Relaxed structures from a DFT study of Rh at the Σ13 (431)[-111] symmetric tilt grain boundary in bcc Mo

They can include metastable forms and reference structures, such as a clean host or a free molecule. Learned potentials proposed many of the starting structures, and made any amorphous part.

A periodic cell (Mo159Rh), relaxed in r2SCAN with the first 24 atoms held:
160
Lattice="10.9146 0 0 -4.5478 9.2756 0 0 0 25.2111" pbc="T T T"
Mo 1.447 1.663 0.618
Mo 4.175 1.663 0.618
Mo 6.904 1.663 0.618
Mo 9.633 1.663 0.618
Mo -2.049 4.208 0.898
Mo 0.68 4.208 0.898
Mo 3.409 4.208 0.898
Mo 6.138 4.208 0.898
Mo -2.865 6.838 1.715
Mo -0.137 6.838 1.715
Mo 2.592 6.838 1.715
Mo 5.321 6.838 1.715
Mo -0.591 2.2 23.496
Mo 2.138 2.2 23.496
Mo 4.866 2.2 23.496
Mo 7.595 2.2 23.496
Mo -4.323 8.845 24.313
Mo -1.594 8.845 24.313
Mo 1.135 8.845 24.313
Mo 3.864 8.845 24.313
Mo -0.827 6.301 24.593
Mo 1.902 6.301 24.593
Mo 4.63 6.301 24.593
Mo 7.359 6.301 24.593
Mo -3.893 9.243 2.33
Mo -1.165 9.243 2.332
Mo 1.559 9.246 2.335
Mo 4.291 9.244 2.336
Mo -0.265 2.52 2.945
Mo 2.463 2.519 2.944
Mo 5.19 2.517 2.945
Mo 7.919 2.52 2.943
Mo -1.123 4.978 3.458
Mo 1.605 4.977 3.461
Mo 4.335 4.978 3.457
Mo 7.062 4.978 3.457
Mo -2.056 7.48 4.162
Mo 0.674 7.481 4.162
Mo 3.402 7.48 4.161
Mo 6.135 7.479 4.166
Mo 1.581 0.709 4.777
Mo 4.296 0.713 4.791
Mo 7.036 0.71 4.778
Mo 9.761 0.705 4.765
Mo 0.657 3.211 5.381
Mo 3.383 3.211 5.381
Mo 6.113 3.212 5.378
Mo 8.843 3.212 5.379
Mo -0.224 5.698 5.971
Mo 2.508 5.703 5.969
Mo 5.234 5.697 5.972
Mo 7.972 5.692 5.979
Mo -3.887 8.214 6.643
Mo -1.16 8.213 6.641
Mo 1.571 8.209 6.639
Mo 4.301 8.209 6.639
Mo -0.235 1.411 7.197
Mo 5.236 1.423 7.234
Mo 7.969 1.421 7.231
Mo 2.474 1.434 7.275
Mo 1.595 3.948 7.82
Mo 4.313 3.923 7.835
Mo 7.043 3.924 7.832
Mo -1.115 3.901 7.859
Mo -2.048 6.418 8.445
Mo 0.674 6.431 8.446
Mo 6.134 6.431 8.447
Mo 3.416 6.443 8.451
Mo -0.262 8.934 9.147
Mo 2.476 8.932 9.149
Mo -2.974 8.908 9.16
Mo 5.23 8.964 9.171
Rh 0.663 2.076 9.672
Mo 3.459 2.122 9.674
Mo 6.16 2.115 9.662
Mo 8.86 2.112 9.662
Mo -0.204 4.707 10.281
Mo 2.502 4.655 10.261
Mo 5.246 4.663 10.277
Mo 7.982 4.662 10.274
Mo -1.243 7.083 10.9
Mo 1.488 7.079 10.89
Mo 4.21 7.064 10.892
Mo 6.951 7.057 10.881
Mo 2.452 0.418 11.653
Mo 5.216 0.419 11.699
Mo 7.956 0.43 11.713
Mo 10.656 0.413 11.799
Mo -0.963 2.95 11.943
Mo 1.761 2.981 11.997
Mo 4.453 2.964 11.992
Mo 7.188 2.969 11.985
Mo -3.273 7.602 13.214
Mo -0.544 7.626 13.225
Mo 2.186 7.613 13.223
Mo 4.905 7.584 13.23
Mo 0.221 5.067 13.494
Mo 2.941 5.057 13.503
Mo 5.675 5.055 13.502
Mo 8.421 5.055 13.485
Mo 1.039 2.441 14.301
Mo 3.765 2.443 14.326
Mo 6.505 2.434 14.318
Mo 9.232 2.432 14.293
Mo 2.062 0.033 14.924
Mo 4.797 0.034 14.94
Mo 7.527 0.028 14.935
Mo 10.252 0.029 14.922
Mo 6.628 6.75 15.543
Mo -1.562 6.754 15.544
Mo 1.165 6.755 15.544
Mo 3.895 6.753 15.55
Mo -0.704 4.294 16.05
Mo 2.021 4.299 16.06
Mo 4.753 4.295 16.059
Mo 7.485 4.293 16.053
Mo 0.22 1.789 16.762
Mo 2.949 1.795 16.762
Mo 5.683 1.793 16.764
Mo 8.414 1.791 16.759
Mo -3.408 8.566 17.373
Mo -0.68 8.566 17.377
Mo 2.049 8.566 17.38
Mo 4.779 8.562 17.378
Mo -2.485 6.061 17.978
Mo 0.241 6.061 17.98
Mo 2.97 6.061 17.979
Mo 5.702 6.061 17.979
Mo -1.607 3.574 18.57
Mo 1.121 3.574 18.571
Mo 3.851 3.574 18.572
Mo 6.581 3.575 18.571
Mo 2.057 1.062 19.242
Mo 4.785 1.062 19.242
Mo 7.515 1.063 19.24
Mo 10.244 1.062 19.239
Mo -1.612 7.85 19.831
Mo 1.117 7.851 19.832
Mo 3.847 7.851 19.831
Mo 6.575 7.85 19.832
Mo -0.69 5.347 20.434
Mo 2.038 5.347 20.434
Mo 4.767 5.347 20.434
Mo 7.496 5.347 20.434
Mo 0.225 2.844 21.049
Mo 2.954 2.844 21.05
Mo 5.683 2.843 21.049
Mo 8.412 2.843 21.049
Mo 1.155 0.339 21.754
Mo 3.883 0.339 21.755
Mo 6.612 0.339 21.755
Mo 9.341 0.339 21.755
Mo -2.537 7.156 22.267
Mo 0.191 7.156 22.267
Mo 2.92 7.156 22.267
Mo 5.649 7.156 22.267
Mo -1.616 4.606 22.88
Mo 1.112 4.606 22.881
Mo 3.841 4.606 22.88
Mo 6.569 4.606 22.881

A slab (Mo159Rh), relaxed in r2SCAN with the first 24 atoms held:
160
Lattice="10.9146 0 0 -4.5478 9.2756 0 0 0 36.94" pbc="T T F"
Mo -0.585 2.224 16.757
Mo 2.144 2.224 16.757
Mo 4.873 2.224 16.757
Mo 7.601 2.224 16.757
Mo -4.319 8.871 17.565
Mo -1.59 8.871 17.565
Mo 1.139 8.871 17.565
Mo 3.868 8.871 17.565
Mo -0.819 6.332 17.856
Mo 1.911 6.332 17.856
Mo 4.639 6.332 17.856
Mo 7.368 6.332 17.856
Mo 1.452 1.682 19.084
Mo 4.18 1.682 19.084
Mo 6.909 1.682 19.084
Mo 9.638 1.682 19.084
Mo -2.052 4.222 19.363
Mo 0.677 4.222 19.363
Mo 3.405 4.222 19.363
Mo 6.134 4.222 19.363
Mo -2.862 6.845 20.187
Mo -0.134 6.845 20.187
Mo 2.595 6.845 20.187
Mo 5.324 6.845 20.187
Mo -3.422 7.447 6.495
Mo -0.693 7.447 6.495
Mo 2.036 7.447 6.495
Mo 4.764 7.447 6.495
Mo 0.18 5.027 7.018
Mo 2.908 5.027 7.018
Mo 5.637 5.027 7.018
Mo 8.366 5.027 7.018
Mo 1.141 2.526 7.618
Mo 3.87 2.526 7.618
Mo 6.598 2.526 7.618
Mo 9.327 2.526 7.618
Mo 2.033 0.051 8.11
Mo 4.761 0.051 8.11
Mo 7.49 0.05 8.11
Mo 10.219 0.051 8.11
Mo -1.568 6.812 8.77
Mo 1.161 6.812 8.77
Mo 3.889 6.812 8.77
Mo 6.618 6.812 8.77
Mo -0.68 4.31 9.372
Mo 2.048 4.31 9.372
Mo 4.777 4.31 9.372
Mo 7.506 4.31 9.372
Mo 0.263 1.811 9.999
Mo 2.991 1.811 9.999
Mo 5.72 1.811 9.998
Mo 8.449 1.811 9.998
Mo -3.395 8.608 10.602
Mo -0.667 8.608 10.602
Mo 2.062 8.608 10.602
Mo 4.791 8.608 10.602
Mo -2.493 6.096 11.256
Mo 0.236 6.096 11.256
Mo 2.965 6.096 11.256
Mo 5.693 6.096 11.256
Mo -1.598 3.586 11.849
Mo 1.131 3.586 11.849
Mo 3.859 3.587 11.849
Mo 6.588 3.586 11.849
Mo 2.063 1.083 12.498
Mo 4.791 1.083 12.498
Mo 7.52 1.082 12.498
Mo 10.248 1.082 12.498
Mo -1.614 7.886 13.09
Mo 1.115 7.885 13.09
Mo 3.844 7.885 13.09
Mo 6.572 7.886 13.09
Mo -0.675 5.379 13.701
Mo 2.054 5.379 13.701
Mo 4.783 5.379 13.701
Mo 7.511 5.379 13.701
Mo 0.236 2.873 14.312
Mo 2.965 2.873 14.312
Mo 5.694 2.873 14.311
Mo 8.422 2.873 14.312
Mo 1.163 0.369 15.008
Mo 3.892 0.369 15.008
Mo 6.621 0.368 15.008
Mo 9.349 0.368 15.008
Mo -2.529 7.182 15.521
Mo 0.199 7.182 15.521
Mo 2.928 7.182 15.522
Mo 5.656 7.182 15.521
Mo -1.609 4.631 16.148
Mo 1.12 4.632 16.149
Mo 3.848 4.631 16.148
Mo 6.577 4.632 16.148
Mo -3.888 9.256 20.793
Mo -1.161 9.256 20.795
Mo 1.569 9.255 20.794
Mo 4.296 9.256 20.796
Mo -0.262 2.533 21.412
Mo 2.467 2.532 21.416
Mo 5.194 2.533 21.416
Mo 7.923 2.532 21.416
Mo -1.114 4.991 21.931
Mo 1.614 4.991 21.931
Mo 4.341 4.991 21.932
Mo 7.07 4.99 21.931
Mo -2.042 7.496 22.628
Mo 0.685 7.495 22.629
Mo 3.413 7.495 22.628
Mo 6.143 7.494 22.626
Mo 1.589 0.727 23.239
Mo 4.321 0.727 23.239
Mo 7.043 0.727 23.239
Mo 9.778 0.725 23.235
Mo 0.657 3.232 23.848
Mo 8.839 3.229 23.847
Mo 3.381 3.233 23.85
Mo 6.109 3.233 23.851
Mo -0.217 5.704 24.441
Mo 2.51 5.702 24.445
Mo 5.238 5.705 24.442
Mo 7.966 5.705 24.439
Mo -3.873 8.207 25.088
Mo -1.148 8.21 25.087
Mo 1.58 8.208 25.089
Mo 4.311 8.211 25.087
Mo -0.228 1.442 25.682
Mo 2.508 1.443 25.683
Mo 5.224 1.449 25.696
Mo 7.956 1.444 25.679
Mo -1.135 3.96 26.326
Mo 4.324 3.953 26.349
Mo 7.057 3.959 26.334
Mo 1.604 3.953 26.355
Mo -2.009 6.435 26.939
Mo 0.711 6.431 26.941
Mo 3.443 6.435 26.942
Mo 6.169 6.436 26.945
Mo -2.95 8.933 27.577
Mo -0.229 8.942 27.564
Mo 2.501 8.936 27.565
Mo 5.229 8.93 27.563
Mo 0.654 2.147 28.119
Mo 3.399 2.162 28.198
Mo 6.155 2.162 28.174
Mo 8.872 2.162 28.162
Mo -0.229 4.647 28.806
Mo 2.501 4.729 28.848
Mo 5.202 4.66 28.846
Mo 7.952 4.666 28.828
Mo -1.139 7.149 29.327
Mo 1.6 7.146 29.308
Mo 4.333 7.16 29.327
Mo 7.04 7.15 29.318
Mo 2.511 0.292 29.916
Mo 5.166 0.393 29.934
Mo 7.918 0.391 29.917
Mo 10.656 0.41 29.884
Mo -1.207 2.823 30.44
Rh 1.59 2.801 30.37
Mo 4.348 2.79 30.456
Mo 7.054 2.801 30.466

A slab (Mo159Rh), relaxed in r2SCAN with the first 24 atoms held:
160
Lattice="10.9146 0 0 -4.5478 9.2756 0 0 0 36.94" pbc="T T F"
Mo -0.585 2.224 16.757
Mo 2.144 2.224 16.757
Mo 4.873 2.224 16.757
Mo 7.601 2.224 16.757
Mo -4.319 8.871 17.565
Mo -1.59 8.871 17.565
Mo 1.139 8.871 17.565
Mo 3.868 8.871 17.565
Mo -0.819 6.332 17.856
Mo 1.911 6.332 17.856
Mo 4.639 6.332 17.856
Mo 7.368 6.332 17.856
Mo 1.452 1.682 19.084
Mo 4.18 1.682 19.084
Mo 6.909 1.682 19.084
Mo 9.638 1.682 19.084
Mo -2.052 4.222 19.363
Mo 0.677 4.222 19.363
Mo 3.405 4.222 19.363
Mo 6.134 4.222 19.363
Mo -2.862 6.845 20.187
Mo -0.134 6.845 20.187
Mo 2.595 6.845 20.187
Mo 5.324 6.845 20.187
Mo -3.422 7.453 6.495
Mo -0.694 7.453 6.495
Mo 2.035 7.453 6.495
Mo 4.764 7.453 6.495
Mo 0.18 5.034 7.018
Mo 2.908 5.034 7.018
Mo 5.637 5.034 7.018
Mo 8.365 5.034 7.018
Mo 1.141 2.532 7.618
Mo 3.87 2.532 7.618
Mo 6.598 2.532 7.618
Mo 9.327 2.532 7.618
Mo 2.033 0.057 8.11
Mo 4.762 0.057 8.11
Mo 7.491 0.057 8.11
Mo 10.219 0.057 8.11
Mo -1.567 6.818 8.769
Mo 1.161 6.818 8.77
Mo 3.89 6.818 8.769
Mo 6.619 6.818 8.769
Mo -0.68 4.315 9.372
Mo 2.049 4.315 9.372
Mo 4.777 4.315 9.372
Mo 7.506 4.315 9.372
Mo 0.263 1.816 9.998
Mo 2.992 1.816 9.998
Mo 5.721 1.816 9.998
Mo 8.449 1.816 9.998
Mo -3.395 8.613 10.602
Mo -0.666 8.613 10.602
Mo 2.062 8.613 10.602
Mo 4.791 8.613 10.602
Mo -2.492 6.1 11.256
Mo 0.236 6.1 11.256
Mo 2.965 6.1 11.256
Mo 5.693 6.1 11.256
Mo -1.598 3.59 11.849
Mo 1.131 3.59 11.849
Mo 3.86 3.59 11.849
Mo 6.588 3.59 11.849
Mo 2.063 1.086 12.498
Mo 4.792 1.086 12.498
Mo 7.52 1.086 12.498
Mo 10.249 1.086 12.498
Mo -1.614 7.889 13.09
Mo 1.115 7.889 13.09
Mo 3.844 7.889 13.09
Mo 6.572 7.889 13.09
Mo -0.675 5.382 13.701
Mo 2.054 5.382 13.701
Mo 4.783 5.382 13.701
Mo 7.511 5.382 13.7
Mo 0.237 2.875 14.312
Mo 2.965 2.875 14.312
Mo 5.694 2.876 14.312
Mo 8.422 2.875 14.312
Mo 1.164 0.37 15.008
Mo 3.892 0.37 15.008
Mo 6.621 0.37 15.008
Mo 9.35 0.37 15.008
Mo -2.529 7.184 15.521
Mo 0.199 7.184 15.522
Mo 2.928 7.183 15.521
Mo 5.657 7.184 15.522
Mo -1.609 4.632 16.148
Mo 1.119 4.633 16.148
Mo 3.848 4.632 16.148
Mo 6.577 4.632 16.149
Mo -3.889 9.256 20.793
Mo -1.159 9.255 20.793
Mo 1.568 9.256 20.792
Mo 4.295 9.256 20.794
Mo -0.262 2.53 21.414
Mo 2.467 2.532 21.417
Mo 5.196 2.532 21.417
Mo 7.924 2.533 21.414
Mo -1.115 4.992 21.931
Mo 1.612 4.99 21.93
Mo 4.342 4.991 21.93
Mo 7.067 4.992 21.932
Mo -2.043 7.497 22.629
Mo 0.687 7.499 22.633
Mo 3.415 7.498 22.629
Mo 6.143 7.497 22.629
Mo 1.592 0.73 23.238
Mo 4.321 0.73 23.237
Mo 7.049 0.728 23.241
Mo 9.782 0.731 23.237
Mo 0.659 3.234 23.85
Mo 3.383 3.238 23.849
Mo 6.113 3.237 23.85
Mo 8.84 3.235 23.846
Mo -0.222 5.704 24.436
Mo 2.515 5.707 24.44
Mo 7.97 5.71 24.438
Mo 5.235 5.711 24.451
Mo -3.874 8.214 25.087
Mo -1.15 8.215 25.088
Mo 1.578 8.209 25.095
Mo 4.31 8.21 25.091
Mo 2.513 1.446 25.689
Mo 5.233 1.448 25.68
Mo -0.22 1.451 25.682
Mo 7.968 1.455 25.675
Mo -1.129 3.96 26.334
Mo 1.61 3.968 26.35
Mo 4.327 3.966 26.342
Mo 7.062 3.96 26.336
Mo 0.694 6.425 26.897
Mo 6.174 6.439 26.939
Mo -2.017 6.444 26.951
Mo 3.426 6.446 26.957
Mo 2.518 8.979 27.545
Mo -2.954 8.937 27.564
Mo -0.212 8.926 27.581
Mo 5.239 8.929 27.566
Mo 0.71 2.168 28.166
Mo 3.44 2.157 28.168
Mo 6.159 2.159 28.167
Mo 8.895 2.166 28.171
Mo -0.223 4.705 28.808
Mo 5.211 4.675 28.835
Mo 7.949 4.679 28.828
Mo 2.498 4.656 28.867
Rh 1.621 7.16 29.23
Mo 4.383 7.139 29.314
Mo -1.181 7.169 29.332
Mo 7.054 7.151 29.343
Mo 2.483 0.363 29.926
Mo 7.886 0.359 29.888
Mo 10.635 0.382 29.912
Mo 5.128 0.394 29.958
Mo -1.158 2.795 30.426
Mo 1.6 2.807 30.426
Mo 7.028 2.78 30.445
Mo 4.34 2.789 30.465

A slab (Mo159Rh), relaxed in r2SCAN with the first 24 atoms held:
160
Lattice="10.9146 0 0 -4.5478 9.2756 0 0 0 36.94" pbc="T T F"
Mo -0.585 2.224 16.757
Mo 2.144 2.224 16.757
Mo 4.873 2.224 16.757
Mo 7.601 2.224 16.757
Mo -4.319 8.871 17.565
Mo -1.59 8.871 17.565
Mo 1.139 8.871 17.565
Mo 3.868 8.871 17.565
Mo -0.819 6.332 17.856
Mo 1.911 6.332 17.856
Mo 4.639 6.332 17.856
Mo 7.368 6.332 17.856
Mo 1.452 1.682 19.084
Mo 4.18 1.682 19.084
Mo 6.909 1.682 19.084
Mo 9.638 1.682 19.084
Mo -2.052 4.222 19.363
Mo 0.677 4.222 19.363
Mo 3.405 4.222 19.363
Mo 6.134 4.222 19.363
Mo -2.862 6.845 20.187
Mo -0.134 6.845 20.187
Mo 2.595 6.845 20.187
Mo 5.324 6.845 20.187
Mo -3.424 7.451 6.495
Mo -0.695 7.451 6.495
Mo 2.034 7.451 6.495
Mo 4.762 7.451 6.495
Mo 0.178 5.032 7.018
Mo 2.907 5.032 7.018
Mo 5.635 5.032 7.018
Mo 8.364 5.032 7.018
Mo 1.14 2.53 7.619
Mo 3.869 2.529 7.619
Mo 6.598 2.53 7.619
Mo 9.326 2.53 7.619
Mo 2.032 0.054 8.11
Mo 4.761 0.054 8.11
Mo 7.49 0.054 8.11
Mo 10.218 0.054 8.11
Mo -1.568 6.815 8.77
Mo 1.161 6.815 8.77
Mo 3.889 6.815 8.77
Mo 6.618 6.815 8.77
Mo -0.681 4.313 9.373
Mo 2.048 4.313 9.373
Mo 4.776 4.313 9.373
Mo 7.505 4.313 9.373
Mo 0.262 1.814 9.999
Mo 2.991 1.814 9.999
Mo 5.72 1.814 9.999
Mo 8.448 1.814 9.999
Mo -3.396 8.611 10.602
Mo -0.667 8.611 10.602
Mo 2.062 8.611 10.602
Mo 4.79 8.611 10.602
Mo -2.493 6.098 11.257
Mo 0.236 6.099 11.257
Mo 2.964 6.099 11.257
Mo 5.693 6.098 11.257
Mo -1.598 3.589 11.85
Mo 1.13 3.589 11.85
Mo 3.859 3.589 11.85
Mo 6.588 3.588 11.85
Mo 2.062 1.084 12.499
Mo 4.791 1.084 12.499
Mo 7.52 1.084 12.499
Mo 10.248 1.084 12.499
Mo -1.614 7.887 13.091
Mo 1.114 7.887 13.091
Mo 3.843 7.887 13.091
Mo 6.572 7.887 13.09
Mo -0.675 5.38 13.701
Mo 2.054 5.38 13.701
Mo 4.783 5.38 13.701
Mo 7.511 5.38 13.701
Mo 0.236 2.874 14.312
Mo 2.965 2.874 14.312
Mo 5.693 2.875 14.312
Mo 8.422 2.874 14.312
Mo 1.163 0.37 15.008
Mo 3.892 0.369 15.008
Mo 6.62 0.369 15.008
Mo 9.349 0.369 15.008
Mo -2.53 7.183 15.521
Mo 0.199 7.183 15.522
Mo 2.928 7.183 15.522
Mo 5.656 7.183 15.522
Mo -1.609 4.632 16.149
Mo 1.12 4.632 16.149
Mo 3.848 4.633 16.149
Mo 6.577 4.632 16.15
Mo -3.889 9.255 20.789
Mo -1.161 9.255 20.794
Mo 1.569 9.257 20.792
Mo 4.298 9.256 20.794
Mo -0.261 2.532 21.416
Mo 2.466 2.532 21.416
Mo 5.194 2.533 21.417
Mo 7.924 2.532 21.416
Mo -1.114 4.991 21.932
Mo 1.616 4.991 21.931
Mo 4.343 4.992 21.931
Mo 7.072 4.99 21.928
Mo -2.045 7.497 22.63
Mo 0.689 7.496 22.629
Mo 3.412 7.498 22.63
Mo 6.143 7.497 22.628
Mo 1.595 0.73 23.24
Mo 4.322 0.73 23.238
Mo 7.051 0.728 23.238
Mo 9.779 0.729 23.238
Mo 0.658 3.234 23.848
Mo 6.113 3.236 23.849
Mo 8.84 3.235 23.848
Mo 3.382 3.232 23.853
Mo -0.214 5.707 24.437
Mo 2.516 5.708 24.442
Mo 5.242 5.707 24.436
Mo 7.972 5.707 24.441
Mo -3.881 8.208 25.09
Mo -1.142 8.21 25.084
Mo 1.575 8.217 25.098
Mo 4.309 8.212 25.093
Mo -0.224 1.447 25.679
Mo 2.504 1.439 25.694
Mo 5.235 1.449 25.684
Mo 7.963 1.448 25.683
Mo -1.12 3.952 26.337
Mo 1.605 3.962 26.337
Mo 4.338 3.97 26.334
Mo 7.065 3.963 26.338
Mo -2.003 6.437 26.943
Mo 0.714 6.44 26.936
Mo 3.453 6.444 26.943
Mo 6.17 6.438 26.948
Mo -2.971 8.914 27.513
Mo -0.247 8.944 27.585
Mo 2.496 8.938 27.565
Mo 5.229 8.952 27.582
Mo 0.718 2.15 28.18
Mo 3.458 2.196 28.157
Mo 6.164 2.155 28.169
Mo 8.887 2.166 28.168
Mo -0.233 4.67 28.826
Mo 2.466 4.678 28.847
Mo 5.218 4.673 28.841
Mo 7.945 4.685 28.831
Mo -1.114 7.12 29.321
Mo 1.569 7.156 29.323
Mo 4.327 7.165 29.321
Mo 7.071 7.178 29.289
Rh 2.431 0.395 29.838
Mo 5.221 0.351 29.922
Mo 7.907 0.378 29.943
Mo 10.586 0.422 29.947
Mo 4.289 2.782 30.408
Mo 7.033 2.784 30.44
Mo 1.525 2.852 30.446
Mo -1.127 2.802 30.459
